Calculated properties

* Mo substituting for Cu at the Σ5 (310)[001] symmetric tilt grain boundary in θ-CuAl2, solute coverage of 1.1 nm⁻²: RPBE (remark: not checked against measurements; may include another fault beside the boundary; a lower, rearranged form isn't counted) segregation energy from the same sort of site in bulk CuAl2 (negative if bound) (most stable site) -0.05 eV